DFT results

Calculations on a neutral Al-on-Zn antisite defect in ordered ZnGa$_{1.5}$Al$_{0.5}$O$_{4}$ (space group R$\bar{3}$m, #166) (relative to the pure elements, supercell of 28 atoms) with RPBE (remark: doubtful: it includes the strain energy of another functional's geometry) yield a defect formation enthalpy ΔH$_{f}$ of -0.68 eV. Calculations on In substituting for Ge in a sheet of GeSe2 (1 in 12) with GGA-PBEsol yield an a-axis lattice constant of 3.580 Å, a thickness between the outermost atoms of 3.096 Å, an average distance from the dopant site to its 6 nearest neighbors of 2.709 Å and a relative change in area per atom of 0.565 %.